Relaxed structures from a DFT study of an O vacancy holding one H in amorphous In-Sc oxide (In:Sc = 5:1)

They can include metastable forms and reference structures, such as a clean host or a free molecule. Learned potentials proposed many of the starting structures, and made any amorphous part.

A periodic cell (HIn50O89Sc10, charge +1), relaxed in r2SCAN:
150
Lattice="12.5584 0 0 0 12.5584 0 0 0 12.5584" pbc="T T T"
O 4.564 2.379 0.19
O 6.882 5.254 0.268
In 10.951 12.082 0.535
O 6.123 11.814 0.859
In 6.846 7.391 0.959
O 2.602 7.384 1.338
O 7.766 9.254 1.291
O 11.147 4.574 1.523
Sc 12.448 8.916 1.616
O 3.698 10.632 1.65
O 12.348 10.948 1.568
O 8.231 2.497 1.692
O 10.459 8.573 1.72
In 0.722 4.999 1.838
O 2.278 1.418 1.884
In 4.038 5.777 1.917
O 9.259 11.763 1.856
In 1.808 11.629 1.97
In 7.284 4.285 2.134
In 10.288 6.47 2.145
In 7.547 0.502 2.243
O 11.312 1.131 2.217
In 10.212 2.871 2.161
In 4.183 2.403 2.34
O 5.275 7.428 2.425
O 8.136 6.201 2.497
O 0 6.904 2.538
O 5.294 4.191 2.704
O 2.598 4.49 2.66
In 3.398 8.758 2.681
O 5.614 0.996 2.92
O 1.388 9.488 3.145
In 8.627 9.734 3.062
In 0.609 1.67 3.173
In 4.918 11.586 3.236
O 0.239 3.7 3.495
O 7.062 11.228 3.582
In 10.431 12.337 3.79
O 2.73 12.03 3.897
O 8.611 0.849 4.199
O 10.224 3.246 4.189
O 4.61 9.701 4.176
O 10.229 10.296 4.189
O 12.533 12.477 4.222
O 10.254 6.135 4.273
O 3.044 7.282 4.301
In 0.971 7.479 4.32
Sc 5.83 8.012 4.301
O 3.846 2.562 4.458
O 7.504 3.985 4.487
O 7.777 8.318 4.536
Sc 2.11 3.981 4.596
In 8.173 6.108 4.753
In 1.306 10.828 4.925
In 5.418 3.963 5.036
Sc 11.37 4.663 4.951
O 5.815 6.065 4.96
O 1.342 2.178 5.296
O 0.747 5.561 5.266
In 7.163 12.26 5.429
O 4.953 12.215 5.546
In 8.771 2.616 5.554
O 0.233 9.061 5.585
In 3.185 0.907 5.665
O 3.425 4.582 5.988
In 3.983 6.696 6.132
O 10.684 12.179 6.12
In 12.329 1.107 6.219
In 10.826 10.042 6.153
O 5.453 8.314 6.332
In 4.703 10.269 6.401
O 1.457 12.253 6.498
O 10.629 2.341 6.733
O 7.072 10.643 6.712
O 7.923 1.06 6.839
Sc 7.63 8.623 6.821
O 8.148 6.562 6.861
O 11.116 5.129 7.003
O 9.664 8.68 7.073
O 2.694 9.799 7.125
O 5.747 3.337 7.204
In 0.617 5.576 7.394
O 2.267 7.057 7.396
O 8.308 3.769 7.504
Sc 0.986 8.726 7.54
O 3.523 1.585 7.69
In 9.827 0.53 7.836
O 4.857 5.732 7.807
Sc 3.819 3.612 7.856
In 6.914 5.316 7.993
O 11.962 10.212 7.953
Sc 10.163 7.017 8.122
O 12.22 7.259 8.193
O 12.073 0.83 8.373
In 0.768 11.712 8.422
In 7.117 2.213 8.493
In 10.252 3.767 8.461
O 1.894 4.451 8.492
O 4.873 10.808 8.495
O 7.326 8.816 8.755
In 7.039 10.991 8.909
O 9.153 11.43 8.919
In 4.153 0.179 9.094
In 3.376 6.253 9.111
Sc 3.32 9.69 9.245
O 6.265 0.481 9.339
O 9.228 1.953 9.29
O 9.512 5.608 9.392
O 1.331 9.12 9.517
O 2.422 11.61 9.572
Sc 10.644 10.405 9.722
O 4.315 7.982 9.774
O 3.921 4.121 9.932
O 11.761 3.487 9.996
O 6.616 5.798 10.054
O 10.629 8.414 10.06
In 12.268 1.457 10.392
In 0.099 7.588 10.398
In 6.355 8.123 10.407
O 12.184 11.607 10.416
In 1.825 4.18 10.643
H 12.011 5.936 10.574
O 1.684 2.071 10.741
O 6.779 2.812 10.705
O 1.985 6.45 10.658
O 6.568 10.404 10.948
In 8.44 5.636 11.236
O 4.273 0.001 11.268
In 8.99 2.042 11.348
In 1.215 10.549 11.329
In 5.457 4.374 11.396
O 3.119 9.67 11.437
In 6.019 1.032 11.692
O 8.005 7.673 11.669
In 11.336 4.674 11.814
O 9.886 10.574 11.806
O 10.895 1.229 11.933
O 9.41 3.914 11.931
In 3.369 7.546 11.939
In 9.932 8.463 12.139
O 7.967 0.518 12.198
In 2.798 1.238 12.244
O 0.155 8.831 12.177
O 5.326 8.355 12.336
In 4.81 10.554 12.321
O 0.778 4.36 12.44
O 4.071 5.551 12.408
O 10.244 6.44 12.499
In 7.897 10.935 12.529
O 1.569 12.173 12.553

A periodic cell (HIn50O89Sc10, charge +1), relaxed in HSE06:
150
Lattice="12.5584 0 0 0 12.5584 0 0 0 12.5584" pbc="T T T"
In 7.883 10.962 0.011
O 4.525 2.346 0.207
O 6.897 5.28 0.217
In 10.966 12.078 0.605
In 6.854 7.402 0.929
O 6.129 11.582 1.028
O 2.649 7.39 1.335
O 7.94 9.186 1.267
O 11.131 4.572 1.53
Sc 12.533 8.897 1.61
O 3.655 10.612 1.623
O 12.393 10.95 1.586
O 8.287 2.547 1.733
O 10.572 8.539 1.697
In 0.726 4.99 1.837
O 2.26 1.424 1.903
In 4.053 5.769 1.884
O 9.254 11.812 1.889
In 1.831 11.652 1.958
In 7.275 4.302 2.063
In 10.297 6.476 2.127
O 11.317 1.141 2.25
In 7.575 0.556 2.254
In 4.189 2.374 2.338
In 10.247 2.887 2.258
O 5.303 7.401 2.403
O 8.141 6.177 2.473
O 0.039 6.875 2.562
O 5.307 4.167 2.667
O 2.601 4.535 2.676
In 3.394 8.762 2.68
O 5.624 0.966 2.878
In 8.579 9.752 3.113
In 5.012 11.524 3.102
In 0.61 1.648 3.208
O 1.392 9.447 3.174
O 0.249 3.69 3.48
O 7.106 11.243 3.626
In 10.393 12.341 3.843
O 2.69 12.015 3.895
O 4.656 9.705 4.112
O 8.6 0.876 4.226
O 10.187 10.304 4.223
O 10.268 3.228 4.276
O 10.232 6.132 4.25
O 3.066 7.32 4.327
In 0.997 7.493 4.331
Sc 5.794 7.98 4.291
O 12.479 12.496 4.27
O 3.853 2.551 4.444
O 7.502 3.978 4.515
O 7.737 8.293 4.516
Sc 2.114 3.97 4.59
In 8.148 6.09 4.702
Sc 11.399 4.702 4.905
In 1.25 10.846 4.902
In 5.415 3.957 5.016
O 5.79 6.045 4.958
O 1.328 2.168 5.301
O 0.76 5.567 5.273
O 4.941 12.198 5.549
In 7.131 12.272 5.453
In 3.179 0.883 5.645
In 8.772 2.627 5.595
O 0.228 9.073 5.596
O 3.424 4.566 5.976
In 3.967 6.685 6.136
In 10.805 10.032 6.19
O 10.664 12.16 6.163
In 12.315 1.099 6.256
O 5.435 8.318 6.308
In 4.684 10.263 6.378
O 1.442 12.239 6.5
O 7.094 10.641 6.71
O 7.903 1.066 6.85
O 10.6 2.293 6.807
O 8.126 6.528 6.811
Sc 7.613 8.623 6.809
O 11.113 5.089 6.954
O 9.651 8.615 7.023
O 2.704 9.772 7.14
O 5.749 3.369 7.212
In 0.612 5.583 7.397
O 2.248 7.049 7.39
O 8.313 3.766 7.536
Sc 0.964 8.721 7.553
O 3.54 1.588 7.667
Sc 3.805 3.62 7.848
O 4.823 5.736 7.807
In 9.799 0.512 7.863
In 6.875 5.299 7.94
Sc 10.146 6.839 7.871
O 11.948 10.204 7.98
O 12.178 7.249 8.174
O 12.077 0.811 8.402
In 0.76 11.696 8.425
In 7.11 2.223 8.491
In 10.242 3.725 8.499
O 1.87 4.445 8.489
O 4.883 10.811 8.472
O 7.28 8.831 8.73
In 7.039 10.988 8.907
O 9.143 11.422 8.95
In 4.149 0.163 9.056
In 3.344 6.27 9.104
Sc 3.325 9.685 9.217
O 6.245 0.502 9.329
O 9.184 1.92 9.335
O 9.567 5.636 9.333
O 1.347 9.104 9.508
O 2.432 11.606 9.54
O 4.315 7.972 9.764
Sc 10.662 10.45 9.805
O 3.9 4.148 9.921
O 11.737 3.464 10.008
O 6.653 5.819 9.993
O 10.725 8.542 10.275
In 12.26 1.448 10.412
In 0.083 7.613 10.426
In 6.348 8.139 10.387
O 12.228 11.61 10.439
O 6.724 2.874 10.646
In 1.813 4.199 10.644
H 12.021 5.939 10.571
O 1.984 6.456 10.659
O 1.651 2.102 10.784
O 6.594 10.447 10.96
In 8.477 5.677 11.171
O 4.283 0.011 11.259
In 5.477 4.48 11.314
In 1.26 10.547 11.327
In 8.987 2.007 11.396
O 3.167 9.687 11.394
In 5.959 1.143 11.576
O 7.99 7.683 11.629
O 9.396 3.919 11.82
In 11.317 4.688 11.817
O 10.865 1.174 11.931
In 3.364 7.574 11.929
O 9.861 10.648 11.875
In 2.789 1.24 12.239
In 9.865 8.502 12.224
O 0.36 8.818 12.219
O 7.806 0.599 12.309
O 5.342 8.364 12.315
In 4.822 10.562 12.3
O 0.757 4.399 12.434
O 4.096 5.584 12.384
O 10.2 6.438 12.491
O 1.603 12.171 12.544
